Simulation summary

Q: What does r2SCAN give for an In atom (neighbours O at 2.00, 2.01, 2.11, 2.35 and 2.58 Å; nearest metal In at 3.36 Å; 4.61 Å from the defect) at an O vacancy (charge +1; the missing O was bonded to 3 Ga; nearest metals Ga at 1.9 Å, Ga at 1.9 Å, Ga at 2.2 Å, Ga at 2.9 Å and Zn at 3.4 Å) in non-crystalline InGaZnO4 formed by cooling at 3 kelvin per picosecond (remark: not checked against measurements; a learned potential made the glass; this method's Ga and In couplings were 30 to 70% too small in two measured radicals; the isotropic part lacks core polarization; this form is never the stable one in HSE06)?
A: The isotropic ¹¹⁵In hyperfine coupling is -20.3 MHz, the principal ¹¹⁵In hyperfine value (smallest in size) is -19.5 MHz, the principal ¹¹⁵In hyperfine value (middle in size) is -20.5 MHz and the principal ¹¹⁵In hyperfine value (largest in size) is -20.9 MHz.

Q: What does r2SCAN give for the metal with the most spin at an O vacancy holding one H (charge 0; with one electron trapped on metals) in non-crystalline In–Ga–Zn oxide with [In]:[Ga]:[Zn] = 2:1:3 (remark: not checked against measurements; a learned potential made the glass; this method's Ga and In couplings were 30 to 70% too small in two measured radicals; the isotropic part lacks core polarization; such forms are almost never the stable ones; most sites may ionize in a larger cell)?
A: The isotropic ¹¹⁵In hyperfine coupling (mean over 4 sites where that is In) is 2929 MHz, the isotropic ¹¹⁵In hyperfine coupling (lowest of 4 sites where that is In) is 1632 MHz, the isotropic ¹¹⁵In hyperfine coupling (highest of 4 sites where that is In) is 5056 MHz and the scatter (1σ) of the isotropic ¹¹⁵In hyperfine coupling (over 4 sites where that is In) is 1508 MHz.

Q: What does LAK on r²SCAN geometries give for an In atom (neighbours O at 2.09, 2.12, 2.14, 2.16 and 2.37 Å; nearest metal Ga at 3.08 Å; 4.77 Å from the defect) at an O vacancy holding one H (charge 0; as H on metal; the missing O was bonded to 1 In and 2 Zn; nearest metals In at 1.6 Å, Zn at 2.2 Å, Zn at 2.4 Å, Zn at 3.1 Å and Ga at 3.4 Å) in amorphous In-Ga-Zn oxide (In:Ga:Zn = 1:1:2) (remark: not checked against measurements; a learned potential made the glass; it may ionize in a larger cell; the isotropic part lacks core polarization; this form is never the stable one in HSE06)?
A: The isotropic ¹¹⁵In hyperfine coupling is 265 MHz, the principal ¹¹⁵In hyperfine value (smallest in size) is 259 MHz, the principal ¹¹⁵In hyperfine value (middle in size) is 260 MHz and the principal ¹¹⁵In hyperfine value (largest in size) is 274 MHz.

Q: What does HSE06 on r²SCAN geometries give for an In atom (neighbours O at 2.00, 2.10, 2.16, 2.17 and 2.27 Å; nearest metal Zn at 3.10 Å; 4.78 Å from the defect) at an O vacancy holding one H (charge 0; as H on metal; the missing O was bonded to 1 In and 2 Ga; nearest metals Ga at 1.9 Å, Ga at 1.9 Å, Zn at 3.0 Å, Ga at 3.1 Å and Ga at 3.2 Å) in non-crystalline In–Ga–Zn oxide with [In]:[Ga]:[Zn] = 1:2:1 (remark: not checked against measurements; a learned potential made the glass; this method's Ga and In couplings were 30 to 70% too small in two measured radicals; the isotropic part lacks core polarization; this form is never the stable one in HSE06)?
A: The isotropic ¹¹⁵In hyperfine coupling is 264 MHz, the principal ¹¹⁵In hyperfine value (smallest in size) is 256 MHz, the principal ¹¹⁵In hyperfine value (middle in size) is 256 MHz and the principal ¹¹⁵In hyperfine value (largest in size) is 279 MHz.

Task: estimate the r2SCAN result for an In atom (neighbours O at 2.14, 2.16, 2.17, 2.18, 2.22 and 2.28 Å; nearest metal Zn at 3.12 Å; 5.46 Å from the defect) at an O vacancy holding one H (charge 0; as H on metal; the missing O was bonded to 1 In and 3 Zn; nearest metals Zn at 2.0 Å, Zn at 2.2 Å, Zn at 2.3 Å, In at 2.4 Å and Zn at 2.7 Å) in amorphous oxide of In and Zn in the atomic ratio 1:2 (remark: not checked against measurements; a learned potential made the glass; it may ionize in a larger cell; this method's Ga and In couplings were 30 to 70% too small in two measured radicals; the isotropic part lacks core polarization; this form is never the stable one in HSE06).
Answer: isotropic ¹¹⁵In hyperfine coupling 32.8 MHz, principal ¹¹⁵In hyperfine value (smallest in size) 32.0 MHz, principal ¹¹⁵In hyperfine value (middle in size) 32.4 MHz and principal ¹¹⁵In hyperfine value (largest in size) 34.0 MHz

Q: What does HSE06 on r²SCAN geometries give for an In atom (neighbours O at 2.04, 2.08, 2.16 and 2.51 Å; nearest metal In at 3.10 Å; 1.86 Å from the defect) with the most spin in its sphere at an O vacancy (charge +1; the missing O was bonded to 3 In and 1 Ga; nearest metals In at 1.9 Å, In at 2.1 Å, Ga at 2.2 Å, In at 2.7 Å and Ga at 3.3 Å) in amorphous In-Ga oxide (In:Ga = 2:1) (remark: not checked against measurements; a learned potential made the glass; this method's Ga and In couplings were 30 to 70% too small in two measured radicals; the isotropic part lacks core polarization; this form is never the stable one in HSE06)?
A: The isotropic ¹¹⁵In hyperfine coupling is 3653 MHz, the principal ¹¹⁵In hyperfine value (smallest in size) is 3557 MHz, the principal ¹¹⁵In hyperfine value (middle in size) is 3562 MHz and the principal ¹¹⁵In hyperfine value (largest in size) is 3841 MHz.

Q: What does LAK on r²SCAN geometries give for an In atom (neighbours O at 1.99, 2.06, 2.10 and 2.24 Å; nearest metal Ga at 3.15 Å; 2.25 Å from the defect) at an O vacancy (charge +1; the missing O was bonded to 1 In, 1 Ga and 1 Zn; nearest metals Ga at 1.8 Å, In at 2.3 Å, Zn at 2.6 Å, Ga at 3.4 Å and Zn at 3.5 Å) in non-crystalline In–Ga–Zn oxide with [In]:[Ga]:[Zn] = 2:1:1 (remark: not checked against measurements; a learned potential made the glass; it may ionize in a larger cell; the isotropic part lacks core polarization; this form is never the stable one in HSE06)?
A: The isotropic ¹¹⁵In hyperfine coupling is 405 MHz, the principal ¹¹⁵In hyperfine value (smallest in size) is 377 MHz, the principal ¹¹⁵In hyperfine value (middle in size) is 382 MHz and the principal ¹¹⁵In hyperfine value (largest in size) is 457 MHz.

Q: What does HSE06 on r²SCAN geometries give for an In atom (neighbours O at 2.01, 2.06, 2.08 and 2.09 Å; nearest metal Ga at 3.20 Å; 2.88 Å from the defect) at interstitial H (charge 0; as H on metal; nearest metals Zn at 1.7 Å, Ga at 2.0 Å, In at 2.9 Å, In at 3.0 Å and Ga at 3.2 Å) in non-crystalline In–Ga–Zn oxide with [In]:[Ga]:[Zn] = 2:1:2 (remark: a learned potential made the glass; the structure isn't a minimum in HSE06; this method's Ga and In couplings were 30 to 70% too small in two measured radicals; the isotropic part lacks core polarization; this form is never the stable one in HSE06)?
A: The isotropic ¹¹⁵In hyperfine coupling is -28.5 MHz, the principal ¹¹⁵In hyperfine value (smallest in size) is -28.3 MHz, the principal ¹¹⁵In hyperfine value (middle in size) is -28.3 MHz and the principal ¹¹⁵In hyperfine value (largest in size) is -28.9 MHz.

Q: What does r2SCAN give for an In atom (neighbours O at 2.08, 2.09, 2.16 and 2.22 Å; nearest metal Ga at 2.95 Å; 2.04 Å from the defect) with the most spin in its sphere at an O vacancy (charge +1; the missing O was bonded to 3 In; nearest metals In at 2.0 Å, In at 2.1 Å, In at 2.5 Å, Zn at 3.4 Å and Ga at 3.5 Å) in non-crystalline In–Ga–Zn oxide with [In]:[Ga]:[Zn] = 2:3:1 (remark: not checked against measurements; a learned potential made the glass; this method's Ga and In couplings were 30 to 70% too small in two measured radicals; the isotropic part lacks core polarization; this form is never the stable one in HSE06)?
A: The isotropic ¹¹⁵In hyperfine coupling is 2561 MHz, the principal ¹¹⁵In hyperfine value (smallest in size) is 2498 MHz, the principal ¹¹⁵In hyperfine value (middle in size) is 2499 MHz and the principal ¹¹⁵In hyperfine value (largest in size) is 2685 MHz.

Q: What does r2SCAN give for an In atom (neighbours O at 2.03, 2.13, 2.23 and 2.26 Å; nearest metal Zn at 2.82 Å; 2.15 Å from the defect) with the most spin in its sphere at an O vacancy (charge +1; the missing O was bonded to 1 In, 1 Ga and 1 Zn; nearest metals In at 2.1 Å, Ga at 2.2 Å, Zn at 2.4 Å, Zn at 3.2 Å and Ga at 3.2 Å) in non-crystalline In–Ga–Zn oxide with [In]:[Ga]:[Zn] = 1:3:6 (remark: not checked against measurements; a learned potential made the glass; it may ionize in a larger cell; this method's Ga and In couplings were 30 to 70% too small in two measured radicals; the isotropic part lacks core polarization; this form is never the stable one in HSE06)?
A: The isotropic ¹¹⁵In hyperfine coupling is 4469 MHz, the principal ¹¹⁵In hyperfine value (smallest in size) is 4385 MHz, the principal ¹¹⁵In hyperfine value (middle in size) is 4387 MHz and the principal ¹¹⁵In hyperfine value (largest in size) is 4634 MHz.

Task: estimate the r2SCAN result for an In atom (neighbours O at 2.02, 2.04, 2.05 and 2.08 Å; nearest metal Zn at 3.01 Å; 3.99 Å from the defect) at an O vacancy (charge +1; the missing O was bonded to 1 In, 2 Ga and 1 Zn; nearest metals In at 1.8 Å, Ga at 2.1 Å, Zn at 2.1 Å, Ga at 2.2 Å and In at 3.8 Å) in non-crystalline In–Ga–Zn oxide with [In]:[Ga]:[Zn] = 3:1:2 (remark: not checked against measurements; a learned potential made the glass; it may ionize in a larger cell; this method's Ga and In couplings were 30 to 70% too small in two measured radicals; the isotropic part lacks core polarization; this form is never the stable one in HSE06).
Answer: isotropic ¹¹⁵In hyperfine coupling 116 MHz, principal ¹¹⁵In hyperfine value (smallest in size) 114 MHz, principal ¹¹⁵In hyperfine value (middle in size) 115 MHz and principal ¹¹⁵In hyperfine value (largest in size) 120 MHz

Q: What does LAK on r²SCAN geometries give for an In atom (neighbours O at 2.10, 2.12, 2.22, 2.23, 2.31 and 2.46 Å; nearest metal Zn at 3.14 Å; 4.61 Å from the defect) at interstitial H (charge 0; as H on metal; nearest metals Zn at 1.9 Å, Zn at 2.8 Å, Zn at 3.0 Å, In at 3.0 Å and In at 3.1 Å) in amorphous oxide of In and Zn in the atomic ratio 5:1 (remark: a learned potential made the glass; the isotropic part lacks core polarization; this form is never the stable one in HSE06)?
A: The isotropic ¹¹⁵In hyperfine coupling is 43.8 MHz, the principal ¹¹⁵In hyperfine value (smallest in size) is 38.9 MHz, the principal ¹¹⁵In hyperfine value (middle in size) is 39.3 MHz and the principal ¹¹⁵In hyperfine value (largest in size) is 53.1 MHz.

Task: estimate the r2SCAN result for an In atom (neighbours O at 2.10, 2.19, 2.23, 2.27, 2.31, 2.49 and 2.62 Å; nearest metal Ga at 3.13 Å; 4.01 Å from the defect) at an O vacancy (charge +1; the missing O was bonded to 2 In and 1 Ga; nearest metals Ga at 2.0 Å, In at 2.1 Å, In at 2.2 Å, Ga at 3.7 Å and In at 3.7 Å) in amorphous oxide of In and Ga in the atomic ratio 1:1 (remark: not checked against measurements; a learned potential made the glass; this method's Ga and In couplings were 30 to 70% too small in two measured radicals; the isotropic part lacks core polarization; this form is never the stable one in HSE06).
Answer: isotropic ¹¹⁵In hyperfine coupling 100 MHz, principal ¹¹⁵In hyperfine value (smallest in size) 100 MHz, principal ¹¹⁵In hyperfine value (middle in size) 100 MHz and principal ¹¹⁵In hyperfine value (largest in size) 102 MHz

Task: estimate the r2SCAN result for an In atom (neighbours O at 2.08, 2.11, 2.16, 2.17 and 2.30 Å; nearest metal In at 3.33 Å; 2.34 Å from the defect) at an O vacancy (charge +1; the missing O was bonded to 3 In; nearest metals In at 2.1 Å, In at 2.3 Å, In at 2.4 Å, In at 2.8 Å and Ga at 3.7 Å) in amorphous In-Ga oxide (In:Ga = 3:1) (remark: not checked against measurements; a learned potential made the glass; it may ionize in a larger cell; this method's Ga and In couplings were 30 to 70% too small in two measured radicals; the isotropic part lacks core polarization; this form is never the stable one in HSE06).
Answer: isotropic ¹¹⁵In hyperfine coupling 638 MHz, principal ¹¹⁵In hyperfine value (smallest in size) 614 MHz, principal ¹¹⁵In hyperfine value (middle in size) 618 MHz and principal ¹¹⁵In hyperfine value (largest in size) 683 MHz

Q: What does LAK on r²SCAN geometries give for an In atom (neighbours O at 2.03, 2.05, 2.17, 2.21, 2.31 and 2.47 Å; nearest metal In at 3.07 Å; 4.82 Å from the defect) at an O vacancy (charge +1; the missing O was bonded to 2 In, 1 Ga and 1 Zn; nearest metals Ga at 2.0 Å, Zn at 2.5 Å, In at 2.7 Å, In at 3.1 Å and In at 3.6 Å) in amorphous In-Ga-Zn oxide (In:Ga:Zn = 3:2:1) (remark: not checked against measurements; a learned potential made the glass; it may ionize in a larger cell; the isotropic part lacks core polarization; this form is never the stable one in HSE06)?
A: The isotropic ¹¹⁵In hyperfine coupling is 155 MHz, the principal ¹¹⁵In hyperfine value (smallest in size) is 152 MHz, the principal ¹¹⁵In hyperfine value (middle in size) is 152 MHz and the principal ¹¹⁵In hyperfine value (largest in size) is 160 MHz.

Task: estimate the HSE06 on r²SCAN geometries result for an In atom (neighbours O at 2.07, 2.16, 2.19, 2.27 and 2.32 Å; nearest metal Zn at 2.94 Å; 1.99 Å from the defect) at an O vacancy (charge +1; the missing O was bonded to 4 In; nearest metals In at 2.0 Å, In at 2.0 Å, In at 2.3 Å, In at 3.6 Å and In at 3.7 Å) in non-crystalline In–Ga–Zn oxide with [In]:[Ga]:[Zn] = 5:1:3 (remark: not checked against measurements; a learned potential made the glass; it may ionize in a larger cell; this method's Ga and In couplings were 30 to 70% too small in two measured radicals; the isotropic part lacks core polarization; this form is never the stable one in HSE06).
Answer: isotropic ¹¹⁵In hyperfine coupling 1289 MHz, principal ¹¹⁵In hyperfine value (smallest in size) 1249 MHz, principal ¹¹⁵In hyperfine value (middle in size) 1252 MHz and principal ¹¹⁵In hyperfine value (largest in size) 1367 MHz